Relaxed structures from a DFT study of these cases:
- W on Zn's site with added H near the interface of amorphous Al2O3 on amorphous InGaZn4O7
- W on Zn's site near the interface of amorphous Al2O3 on amorphous InGaZn4O7

They can include metastable forms and reference structures, such as a clean host or a free molecule. Learned potentials proposed many of the starting structures, and made any amorphous part.

A periodic cell (Al52Ga11HIn11O155WZn43, charge +5), relaxed in HSE06:
274
Lattice="11 0 0 0 11 0 0 0 25.5228" pbc="T T T"
Al 3.609 1.38 0.005
Zn 3.573 4.36 0.045
Zn 0.534 1.347 0.118
O 5.512 3.878 0.179
O 8.573 7.782 0.23
Zn 2.301 6.912 0.267
Al 10.692 4.606 0.351
Zn 10.532 7.891 0.44
Zn 5.093 8.648 0.446
Ga 6.644 0.508 0.516
O 7.022 9.748 0.638
In 7.587 5.858 0.675
O 3.189 8.819 0.759
Zn 8.611 2.331 1.371
O 3.007 5.596 1.413
O 6.034 7.215 1.474
O 3.868 1.934 1.67
O 10.414 1.559 1.784
O 7.753 3.995 2.029
O 6.855 1.391 2.11
O 10.849 4.473 2.145
O 0.835 7.577 2.089
In 7.725 8.454 2.178
In 5.705 3.21 2.252
Zn 4.47 6.496 2.36
Zn 1.377 5.698 2.532
O 8.691 6.587 2.606
Zn 2.32 8.848 2.555
Zn 10.584 10.877 2.693
O 1.625 10.677 2.909
Ga 3.012 0.948 2.966
Zn 0.325 2.76 3.126
O 9.492 9.314 3.082
O 4.879 4.874 3.326
Zn 10.434 7.608 3.449
In 8.954 4.762 3.573
O 3.778 7.896 3.574
O 4.378 10.989 3.739
Zn 6.311 0.639 3.818
O 6.955 9.557 3.754
O 2.125 2.341 3.917
Zn 5.15 9.059 4.316
O 5.452 2.505 4.358
O 1.952 5.432 4.411
In 3.454 3.83 4.623
O 10.259 0.185 4.712
O 10.224 3.39 4.707
Ga 8.64 10.005 4.715
Zn 5.781 5.716 4.834
O 0.995 8.384 4.773
Zn 1.061 10.335 4.855
Zn 2.666 7.236 5.037
O 9.917 6.383 5.069
O 7.592 4.851 5.236
O 7.634 0.469 5.37
Zn 4.161 0.53 5.601
O 6.512 7.294 5.63
In 0.397 4.84 5.716
Zn 9.339 1.566 5.853
Ga 8.193 6.584 5.918
O 2.322 0.131 6.089
O 4.653 4.64 6.081
O 4.899 9.705 6.137
In 6.391 3.181 6.181
O 9.006 8.843 6.208
Zn 1.337 1.723 6.317
In 10.928 8.002 6.484
O 1.862 3.543 6.566
O 3.296 7.575 6.824
Zn 6.422 10.874 6.81
O 5.205 1.483 6.956
Zn 5.353 8.05 7.118
O 8.162 2.435 7.234
O 10.768 1.305 7.345
O 0.557 6.191 7.348
Zn 2.91 9.524 7.256
O 8.658 6.654 7.729
O 0.951 9.153 7.826
Zn 4.553 5.03 7.968
O 6.224 4.037 8.197
Zn 2.238 6.797 8.22
In 8.465 8.799 8.326
O 6.655 9.657 8.269
Zn 9.754 2.564 8.434
Ga 1.784 3.676 8.442
Zn 4.083 1.185 8.529
Zn 0.305 10.841 8.461
O 5.519 6.711 8.568
Zn 7.173 5.646 8.732
Zn 10.179 5.625 8.777
O 3.824 10.259 8.836
Zn 6.954 2.395 8.873
O 0.033 3.896 8.894
O 2.558 2.19 9.143
O 2.918 5.003 9.09
O 9.548 10.243 9.467
O 5.639 1.303 9.803
Zn 5.704 10.153 9.934
O 8.519 5.107 10.032
O 2.57 7.553 9.974
O 8.669 2.128 10.104
O 1.216 0.012 10.245
Zn 4.692 7.204 10.174
O 8.147 7.83 10.156
O 10.614 6.664 10.435
In 2.832 9.646 10.563
Ga 8.593 0.342 10.678
In 2.148 1.708 11.139
Zn 3.236 4.842 11.118
Zn 10.838 9.903 11.057
Ga 1.245 7.082 11.151
O 4.732 8.857 11.172
Ga 8.379 3.63 11.298
O 7.093 10.585 11.309
Ga 5.351 2.103 11.401
O 6.54 3.52 11.369
W 8.846 6.732 11.355
O 3.613 0.293 11.738
O 3.783 3.08 11.756
O 4.546 6.075 11.805
O 1.102 8.743 11.908
O 9.733 0.07 12.138
O 7.283 6.317 12.141
O 0.58 2.613 12.184
O 9.393 4.978 12.311
O 1.707 5.694 12.288
Zn 5.94 4.979 12.469
Zn 0.231 4.482 12.659
O 9.463 7.829 12.652
Zn 4.615 7.819 12.828
O 8.52 2.469 12.927
Ga 10.174 1.629 12.971
H 6.853 7.409 13.036
Zn 7.111 9.965 13.031
O 5.693 1.367 13.209
Al 4.112 0.449 13.405
O 6.456 8.136 13.593
Zn 0.07 8.472 13.609
O 3.059 7.638 13.93
O 2.999 1.549 14.045
Zn 4.201 3.137 13.953
Ga 7.103 2.338 14.101
O 6.174 3.96 14.211
Al 2.171 6.125 14.171
Zn 9.045 5.425 14.306
Zn 1.513 2.631 14.37
O 2.794 4.46 14.35
O 4.238 10.008 14.42
O 10.55 4.234 14.526
O 0.521 6.84 14.533
O 10.95 1.461 14.563
O 1.119 9.806 14.601
Al 2.691 9.097 14.81
O 7.281 9.999 14.932
O 7.449 6.217 15.029
Al 7.367 8.058 15.265
Al 0.326 0.096 15.541
Al 6.309 5.003 15.716
O 7.668 1.733 15.781
O 4.392 2.944 15.98
Al 8.075 0.031 16.086
Al 4.897 9.637 16.072
O 9.759 10.527 16.093
Al 10.864 3.962 16.202
Al 3.2 4.314 16.187
O 4.716 5.576 16.184
O 2.243 6.111 16.186
O 8.857 8.031 16.186
O 1.538 3.314 16.303
Al 0.591 6.773 16.301
O 6.03 8.313 16.486
O 3.248 9.012 16.503
O 7.583 4.322 16.814
O 1.139 0.543 16.94
O 10.389 5.608 16.852
O 5.27 0.082 16.981
O 0.522 8.371 17.073
Al 9.868 9.065 17.088
Al 4.816 1.84 17.215
O 9.847 3.042 17.215
Al 8.022 2.638 17.445
Al 1.672 2.022 17.568
Al 8.765 5.429 17.631
Al 3.638 6.263 17.573
O 7.754 10.903 17.824
Al 2.081 8.853 17.889
O 3.225 4.579 18.018
O 3.313 1.62 18.098
Al 6.371 7.618 18.105
O 6.223 2.435 18.189
O 7.74 6.609 18.435
Al 6.178 10.657 18.509
O 5.046 6.626 18.623
O 2.549 7.301 18.554
O 9.599 9.506 18.763
O 1.084 2.942 18.939
O 8.838 1.904 18.986
O 2.317 10.154 18.993
Al 10.219 3.098 19.132
O 5.908 9.016 19.101
O 9.166 4.6 19.167
Al 9.023 0.176 19.337
Al 3.332 0.53 19.48
Al 2.562 4.147 19.605
O 5.096 0.402 19.677
Al 5.8 3.097 19.795
O 1.169 5.333 20.017
O 6.486 4.717 20.095
Al 10.046 8.516 20.122
O 4.001 3.072 20.205
Al 8.155 5.615 20.225
Al 5.211 5.921 20.226
O 0.775 8.436 20.157
O 10.681 0.314 20.325
Al 2.06 6.999 20.308
O 9.218 7.065 20.442
Al 1.188 10.192 20.524
O 7.716 10.873 20.572
O 3.57 5.573 20.657
Al 5.025 8.675 20.662
O 2.361 0.538 20.928
O 10.534 3.084 20.954
O 3.312 8.35 20.985
Al 6.14 0.46 21.23
O 5.897 7.208 21.216
O 6.035 2.219 21.304
Al 0.563 4.446 21.411
Al 10.765 1.498 21.717
O 9.528 9.219 21.665
O 5.334 9.958 21.771
Al 4.34 2.668 21.953
O 2.162 3.819 22.02
O 8.38 5.588 22.056
O 1.822 6.652 22.12
Al 8.991 7.342 22.209
Al 8.444 10.516 22.26
O 0.946 10.094 22.429
O 9.236 1.171 22.533
Al 3.265 5.369 22.537
Al 2.338 0.372 22.703
O 4.027 1.135 22.786
Al 2.948 8.09 22.752
O 4.718 4.156 22.86
O 6.847 0.367 22.997
O 1.045 1.669 23.004
O 10.786 4.85 22.965
O 7.624 7.98 23.057
O 4.207 6.872 23.154
Al 5.972 7.266 23.154
O 10.413 7.514 23.275
O 7.571 3.436 23.442
Al 8.969 4.626 23.374
Al 10.618 9.322 23.43
O 3.254 9.844 23.508
Al 5.027 10.504 23.485
Al 7.91 1.72 23.559
Al 0.793 6.381 23.644
Al 1.626 3.324 23.767
O 8.968 9.979 23.923
Al 6.055 4.261 24.041
O 2.276 5.129 24.093
O 1.897 7.889 24.199
O 5.759 8.881 24.173
O 6.527 5.923 24.265
Al 7.72 8.913 24.614
O 3.036 2.754 24.681
Al 2.104 9.568 25.016
O 5.037 0.405 25.126
O 0.415 3.204 25.122
O 9.085 4.775 25.149
O 0.287 9.549 25.138
O 8.002 1.476 25.268
O 2.173 0.345 25.405
O 0.357 6.16 25.422

A periodic cell (Al52Ga11HIn11O155WZn43, charge +4, net moment 1 μB), relaxed in HSE06:
274
Lattice="11 0 0 0 11 0 0 0 25.5228" pbc="T T T"
O 2.199 0.286 0.03
Al 3.631 1.323 0.01
Zn 3.597 4.317 0.048
Zn 0.561 1.304 0.14
O 5.534 3.861 0.142
Zn 2.451 6.808 0.088
O 8.574 7.759 0.233
Al 10.695 4.587 0.293
Zn 10.565 7.893 0.378
Zn 5.112 8.668 0.363
Ga 6.666 0.498 0.48
In 7.559 5.855 0.588
O 7.015 9.727 0.614
O 3.211 8.766 0.729
Zn 8.634 2.333 1.335
O 3.015 5.595 1.413
O 6.044 7.216 1.445
O 3.968 1.883 1.671
O 10.43 1.57 1.814
O 7.765 4.029 1.989
O 6.895 1.379 2.089
O 10.839 4.495 2.097
O 0.784 7.636 2.11
In 5.742 3.201 2.209
In 7.72 8.473 2.174
Zn 4.46 6.551 2.334
Zn 1.336 5.766 2.451
Zn 2.3 8.875 2.49
O 8.707 6.66 2.713
Zn 10.594 10.925 2.781
Ga 3.037 0.976 2.974
O 1.649 10.702 2.99
Zn 0.344 2.82 3.113
O 9.462 9.385 3.124
O 4.907 4.898 3.272
Zn 10.405 7.668 3.469
In 8.939 4.791 3.55
O 3.768 7.941 3.58
O 4.385 0.05 3.835
Zn 6.342 0.678 3.825
O 2.178 2.44 3.809
O 6.936 9.588 3.77
Zn 5.125 9.123 4.335
O 5.553 2.546 4.351
O 1.909 5.479 4.399
In 3.45 3.913 4.517
O 10.203 3.454 4.666
O 10.257 0.195 4.823
Zn 5.801 5.728 4.774
O 0.951 8.458 4.83
Ga 8.621 10.024 4.76
Zn 1.088 10.423 4.94
Zn 2.593 7.302 5.001
O 9.914 6.455 5.178
O 7.6 4.922 5.252
O 7.64 0.496 5.431
O 6.458 7.309 5.624
Zn 4.188 0.572 5.684
In 0.358 4.879 5.71
Zn 9.382 1.577 5.948
O 4.616 4.667 6.034
Ga 8.166 6.681 5.952
O 2.349 0.192 6.201
In 6.428 3.243 6.156
O 4.933 9.719 6.219
O 8.914 8.833 6.269
In 10.873 8.017 6.518
O 1.666 3.595 6.711
O 3.206 7.626 6.82
Zn 1.465 1.681 6.929
Zn 6.458 10.861 6.856
O 5.273 1.526 7.03
Zn 5.21 7.958 7.028
O 8.239 2.579 7.258
Zn 2.872 9.576 7.349
O 0.466 6.177 7.471
O 10.699 1.312 7.577
O 8.555 6.73 7.824
Zn 4.518 5.068 7.92
O 0.915 9.147 7.857
O 6.172 4.057 8.184
Zn 2.18 6.875 8.262
Ga 1.779 3.854 8.542
In 8.355 8.744 8.464
O 6.747 9.915 8.487
Zn 4.124 1.283 8.586
Zn 9.777 2.675 8.57
O 5.469 6.773 8.569
Zn 0.158 10.732 8.605
Zn 6.915 2.383 8.797
Zn 7.069 5.657 8.831
O 2.426 2.168 8.949
Zn 10.08 5.737 8.888
O 3.747 10.377 8.929
O 2.969 5.111 9.115
O 0.092 4.009 9.351
O 9.484 10.136 9.609
O 5.663 1.385 9.951
O 2.572 7.641 9.998
Zn 5.534 10.299 9.986
O 8.553 2.166 10.104
O 8.444 5.189 10.065
Zn 4.753 7.318 10.225
O 1.111 10.991 10.315
O 10.54 6.89 10.516
O 7.803 7.709 10.509
Ga 8.587 0.401 10.681
In 2.781 9.686 10.696
In 2.101 1.71 11.033
H 7.408 9.371 10.98
Ga 1.255 7.202 11.194
O 4.727 8.945 11.227
Ga 8.3 3.704 11.291
Zn 3.457 5.008 11.284
O 7.223 10.268 11.333
O 6.474 3.826 11.447
Zn 0.349 4.39 11.394
Zn 10.778 10.023 11.394
Ga 5.326 2.383 11.457
O 3.648 3.128 11.516
W 8.9 6.828 11.597
O 3.464 0.339 11.833
O 4.873 6.204 11.878
O 1.144 8.817 12.018
O 0.552 2.616 12.05
O 9.624 4.983 12.083
O 1.72 5.663 12.085
O 9.571 0.283 12.232
O 9.39 8.428 12.618
Zn 6.281 5.277 12.798
O 8.422 2.607 12.896
Zn 4.775 7.935 12.973
Ga 10.14 1.932 13.148
O 5.615 1.561 13.17
Zn 7.984 9.75 13.168
O 7.996 6.324 13.41
Al 4.082 0.492 13.455
Zn 0.091 8.513 13.723
O 3.012 7.516 13.848
Zn 9.71 5.284 14.039
O 6.399 8.406 14.043
Al 2.069 6.023 14.107
Ga 7.082 2.395 14.166
Zn 1.536 2.639 14.237
Zn 4.302 3.189 14.17
O 2.727 4.367 14.246
O 0.255 6.626 14.239
O 0.249 1.103 14.274
O 3.155 1.621 14.307
O 6.187 4.067 14.34
O 4.242 9.944 14.344
O 10.498 3.604 14.436
O 7.243 10.712 14.621
O 1.26 9.58 14.839
Al 7.558 7.376 14.94
Al 2.88 8.874 14.973
Al 5.822 9.796 15.267
Al 0.383 10.964 15.542
O 9.086 7.838 15.719
O 7.822 1.912 15.785
O 9.716 10.402 15.922
Al 8.156 0.211 16.029
O 4.332 5.656 15.996
O 1.834 5.966 15.992
Al 5.901 4.779 16.077
O 6.797 6.377 16.118
Al 0.228 6.69 16.086
O 4.609 3.209 16.174
Al 10.768 3.719 16.156
Al 2.978 4.392 16.187
O 1.497 3.223 16.276
O 10.087 5.395 16.5
O 5.359 0.147 16.552
O 3.186 8.366 16.605
O 6.468 8.902 16.663
Al 9.723 8.942 16.95
O 0.889 0.556 17.021
O 7.397 4.165 16.983
O 0.328 8.167 17.064
Al 4.856 1.757 17.154
O 9.83 2.871 17.285
Al 3.533 6.464 17.423
Al 1.629 1.969 17.57
Al 7.95 2.538 17.577
Al 8.589 5.318 17.563
O 7.753 0.044 17.744
Al 6.438 7.45 17.769
O 3.295 1.505 17.949
O 3.081 4.7 17.943
Al 1.922 8.622 17.864
Al 6.116 10.242 17.992
O 6.175 2.344 18.222
O 5.062 6.512 18.401
O 7.819 6.599 18.492
O 2.428 7.157 18.622
O 9.479 9.428 18.64
O 2.22 10.037 18.817
O 1.093 2.925 18.937
O 5.959 8.793 19.032
O 8.781 1.907 19.133
Al 10.204 3.058 19.146
O 9.199 4.582 19.107
O 5.117 0.126 19.318
Al 8.96 0.144 19.264
Al 3.353 0.313 19.261
Al 2.526 4.171 19.508
Al 5.753 3.103 19.742
O 6.475 4.7 20.044
Al 9.999 8.513 20.049
O 3.955 3.099 20.112
O 1.143 5.273 20.065
Al 8.185 5.629 20.149
Al 5.202 5.929 20.073
O 0.73 8.402 20.1
O 10.679 0.245 20.248
Al 2.028 6.935 20.327
O 9.293 7.022 20.447
Al 1.187 10.133 20.411
O 3.582 5.572 20.629
Al 5.043 8.64 20.552
O 7.761 10.777 20.553
O 2.457 0.406 20.78
Al 6.124 0.342 20.88
O 3.309 8.329 20.945
O 10.543 3.018 20.967
O 5.918 2.067 21.155
O 5.86 7.161 21.177
Al 0.583 4.354 21.427
O 9.534 9.184 21.645
O 5.298 9.974 21.648
Al 10.757 1.406 21.674
Al 4.27 2.621 21.852
O 8.389 5.546 22.011
O 2.193 3.765 22.059
O 1.834 6.622 22.123
Al 9.021 7.3 22.179
Al 8.408 10.47 22.228
O 0.96 10.059 22.337
O 9.243 1.106 22.515
Al 3.298 5.336 22.502
Al 2.363 0.306 22.565
Al 2.968 8.083 22.707
O 3.97 1.138 22.773
O 4.72 4.08 22.809
O 1.079 1.595 22.94
O 6.837 0.321 22.968
O 10.803 4.814 22.965
O 7.641 7.915 23.031
Al 5.973 7.231 23.074
O 4.205 6.851 23.157
Al 8.971 4.577 23.317
O 10.42 7.491 23.275
O 7.57 3.382 23.385
Al 10.619 9.31 23.353
Al 5.076 10.558 23.372
Al 7.901 1.659 23.512
O 3.265 9.845 23.477
Al 0.793 6.359 23.616
Al 1.648 3.248 23.762
O 8.963 9.936 23.897
Al 6.054 4.209 23.974
O 2.323 5.11 24.104
O 5.781 8.878 24.095
O 6.51 5.88 24.209
O 1.907 7.888 24.161
Al 7.717 8.876 24.57
O 3.007 2.706 24.749
Al 2.123 9.553 24.985
O 5.064 0.391 25.083
O 0.397 3.15 25.09
O 9.082 4.761 25.099
O 0.302 9.558 25.066
O 8.021 1.47 25.24
O 0.391 6.144 25.411

A periodic cell (Al52Ga11HIn11O155WZn43, charge +4, net moment 1 μB), relaxed in HSE06:
274
Lattice="11 0 0 0 11 0 0 0 25.5228" pbc="T T T"
O 2.2 0.288 0.037
Al 3.634 1.322 0.015
Zn 3.604 4.327 0.041
O 5.543 3.868 0.135
Zn 2.441 6.82 0.105
Zn 0.565 1.308 0.151
O 8.577 7.749 0.233
Al 10.698 4.588 0.29
Zn 10.569 7.895 0.379
Zn 5.118 8.668 0.364
Ga 6.672 0.496 0.481
In 7.548 5.841 0.571
O 7.021 9.725 0.612
O 3.218 8.773 0.733
Zn 8.64 2.332 1.343
O 3.02 5.597 1.412
O 6.053 7.207 1.437
O 3.983 1.87 1.676
O 10.437 1.575 1.825
O 7.774 4.036 1.989
O 6.901 1.378 2.091
O 10.847 4.498 2.09
O 0.802 7.638 2.108
In 5.747 3.201 2.201
In 7.735 8.462 2.166
Zn 4.465 6.554 2.331
Zn 1.342 5.765 2.456
Zn 2.313 8.882 2.5
O 8.737 6.676 2.745
Zn 10.609 10.937 2.801
Ga 3.051 0.975 2.987
O 1.658 10.704 3.007
Zn 0.36 2.83 3.116
O 9.477 9.395 3.12
O 4.92 4.898 3.255
In 8.961 4.794 3.549
Zn 10.425 7.677 3.474
O 3.783 7.94 3.586
Zn 6.335 0.669 3.822
O 2.191 2.444 3.804
O 6.943 9.568 3.752
O 4.388 0.031 3.853
O 5.531 2.547 4.335
O 1.922 5.48 4.398
Zn 5.154 9.101 4.354
In 3.467 3.911 4.516
O 10.233 3.476 4.662
Zn 5.831 5.723 4.746
Ga 8.62 10.014 4.745
O 0.964 8.457 4.83
O 10.263 0.188 4.855
Zn 2.602 7.295 4.995
Zn 1.097 10.423 4.96
O 9.939 6.458 5.208
O 7.62 4.926 5.251
O 7.63 0.468 5.407
O 6.474 7.306 5.61
Zn 4.183 0.533 5.702
In 0.384 4.878 5.726
Zn 9.38 1.544 5.989
O 4.632 4.7 6.013
Ga 8.184 6.68 5.95
In 6.421 3.226 6.132
O 2.341 0.21 6.226
O 8.912 8.823 6.258
O 4.98 9.691 6.252
In 10.889 8.021 6.524
O 1.716 3.607 6.717
O 3.206 7.628 6.823
Zn 6.476 10.861 6.867
O 5.271 1.499 7.018
Zn 1.434 1.696 6.958
Zn 5.199 7.896 7.008
O 8.179 2.531 7.189
Zn 2.85 9.572 7.367
O 0.486 6.192 7.489
O 10.662 1.424 7.65
O 8.555 6.742 7.848
O 0.893 9.218 7.828
Zn 4.555 5.071 7.906
O 6.124 3.983 8.165
Zn 2.216 6.835 8.266
In 8.349 8.74 8.413
Zn 4.133 1.269 8.574
Zn 9.657 2.851 8.593
Ga 1.861 3.848 8.553
O 5.571 6.755 8.569
O 6.897 10.101 8.586
Zn 0.132 10.795 8.598
Zn 6.903 2.305 8.753
Zn 7.161 5.517 8.751
Zn 10.149 5.712 8.916
O 3.773 10.353 8.921
O 2.466 2.152 8.951
O 3.041 5.123 9.119
O 0.25 4.03 9.415
O 8.648 4.535 9.533
O 9.535 10.001 9.633
O 5.626 1.388 9.969
O 2.568 7.644 9.984
Zn 5.526 10.323 10.003
O 8.481 1.984 10.07
Zn 4.83 7.296 10.219
O 1.126 0.012 10.297
Ga 8.536 0.252 10.596
O 10.511 6.911 10.551
O 7.753 7.486 10.605
In 2.795 9.687 10.684
In 2.102 1.731 11.029
H 7.267 9.278 11.103
Ga 8.294 3.598 11.166
Ga 1.253 7.21 11.173
O 4.738 8.927 11.213
Zn 3.448 5.03 11.284
Ga 5.332 2.431 11.443
O 6.498 3.881 11.398
Zn 0.308 4.405 11.39
Zn 10.812 10.05 11.37
O 7.191 10.202 11.394
O 3.647 3.151 11.533
W 8.945 6.921 11.747
O 3.45 0.338 11.836
O 4.879 6.205 11.887
O 9.476 5.006 11.96
O 1.159 8.83 11.997
O 0.536 2.626 12.056
O 1.696 5.672 12.082
O 9.53 0.255 12.202
O 9.423 8.515 12.691
Zn 6.307 5.297 12.796
O 8.415 2.61 12.86
Zn 4.76 7.924 12.984
Ga 10.122 1.922 13.118
O 5.611 1.6 13.161
Zn 8.159 9.966 13.184
Al 4.081 0.504 13.452
O 8.031 6.365 13.507
Zn 0.18 8.54 13.715
O 2.965 7.524 13.837
Zn 9.627 5.224 14.015
Al 2.01 6.026 14.073
O 6.321 8.349 14.117
O 0.222 1.087 14.249
Ga 7.08 2.43 14.153
Zn 1.522 2.635 14.218
Zn 4.287 3.207 14.167
O 2.711 4.381 14.23
O 0.177 6.63 14.163
O 3.147 1.63 14.303
O 6.194 4.099 14.333
O 4.232 9.957 14.346
O 10.476 3.599 14.412
O 7.234 10.688 14.633
O 1.282 9.605 14.86
Al 7.541 7.413 15.018
Al 2.89 8.872 14.98
Al 5.816 9.762 15.264
Al 0.37 10.977 15.542
O 7.813 1.914 15.764
O 9.114 7.811 15.78
O 1.735 5.965 15.932
O 9.702 10.402 15.913
Al 8.138 0.215 16.036
O 4.311 5.678 15.992
Al 0.121 6.719 16.029
Al 10.746 3.728 16.142
Al 5.878 4.776 16.088
O 4.619 3.223 16.164
Al 2.922 4.442 16.159
O 6.815 6.362 16.181
O 1.477 3.23 16.253
O 10.031 5.384 16.465
O 5.362 0.135 16.554
O 3.202 8.35 16.608
O 6.524 8.902 16.674
O 0.867 0.575 17.02
O 7.374 4.148 16.988
Al 9.735 8.961 16.971
Al 4.854 1.761 17.138
O 0.332 8.173 17.054
O 9.826 2.854 17.271
Al 3.557 6.479 17.443
Al 8.541 5.336 17.544
Al 1.624 1.984 17.554
Al 7.947 2.532 17.579
O 7.756 0.069 17.753
Al 6.445 7.458 17.8
O 3.29 1.507 17.929
O 3.052 4.724 17.918
Al 1.919 8.615 17.856
Al 6.122 10.254 17.999
O 6.168 2.333 18.22
O 5.073 6.505 18.417
O 7.816 6.606 18.528
O 2.439 7.165 18.629
O 9.477 9.441 18.654
O 2.214 10.039 18.801
O 1.093 2.941 18.922
O 5.945 8.801 19.031
O 8.779 1.922 19.142
Al 10.202 3.07 19.133
O 9.197 4.588 19.08
Al 3.348 0.316 19.246
O 5.111 0.128 19.32
Al 8.965 0.16 19.278
Al 2.519 4.182 19.488
Al 5.75 3.102 19.736
O 3.948 3.111 20.094
O 6.48 4.694 20.05
O 1.148 5.278 20.067
Al 8.202 5.626 20.147
Al 5.213 5.925 20.09
O 0.733 8.407 20.096
Al 10.003 8.515 20.055
O 10.68 0.252 20.249
Al 2.03 6.941 20.331
Al 1.188 10.137 20.404
O 9.319 7.014 20.455
O 3.585 5.58 20.63
Al 5.036 8.646 20.556
O 7.756 10.785 20.555
O 2.458 0.408 20.77
Al 6.117 0.349 20.883
O 10.548 3.025 20.958
O 3.305 8.338 20.95
O 5.902 2.071 21.153
O 5.862 7.171 21.18
Al 0.593 4.354 21.427
O 9.533 9.188 21.646
Al 10.757 1.415 21.672
O 5.298 9.978 21.652
Al 4.248 2.631 21.841
O 8.394 5.544 22.009
O 2.204 3.759 22.059
O 1.836 6.625 22.125
Al 9.027 7.297 22.183
Al 8.407 10.473 22.229
O 0.963 10.059 22.332
O 9.245 1.11 22.515
Al 3.3 5.341 22.502
Al 2.363 0.307 22.559
Al 2.969 8.088 22.712
O 3.964 1.145 22.769
O 4.718 4.084 22.802
O 1.08 1.598 22.935
O 6.838 0.326 22.969
O 10.81 4.812 22.964
O 7.646 7.913 23.033
Al 5.974 7.237 23.073
O 4.207 6.856 23.157
Al 8.977 4.572 23.312
O 10.425 7.494 23.277
O 7.574 3.381 23.38
Al 10.622 9.313 23.352
Al 5.077 10.563 23.375
Al 7.905 1.659 23.516
O 3.265 9.85 23.48
Al 0.797 6.36 23.617
Al 1.653 3.247 23.764
O 8.964 9.938 23.898
Al 6.055 4.207 23.961
O 2.324 5.109 24.102
O 5.784 8.88 24.094
O 6.509 5.878 24.196
O 1.912 7.89 24.167
Al 7.721 8.874 24.571
O 3.011 2.709 24.758
Al 2.126 9.558 24.989
O 5.068 0.394 25.082
O 0.398 3.149 25.089
O 9.085 4.761 25.093
O 0.304 9.56 25.065
O 8.025 1.473 25.244
O 0.392 6.146 25.41
